DFT results

PBEsol (partly with r²SCAN force constants) + T-matrix gives Al on C's site in 4H-SiC (P63mc) (4H polytype, hexagonal (h) C site, charge +3, 2 unpaired electrons, Al relaxed off the site, like an interstitial beside a vacancy) (remark: not checked against measurements; the defect's scattering is probably a little low; a charged defect's resonance can depend on the cell's size; leaves out scattering by the defect's spin or reorientation; from a small supercell, whose images affect the defect strongly) a lowest-lying phonon scattering resonance frequency, phase-shift derived, sharp or broad of 3.7 THz.